Computed values

revTPSS predicts that monoclinic ordered MnSe$_{0.5}$Te$_{0.5}$ (#8) has an electron effective mass of 1.16 electron masses.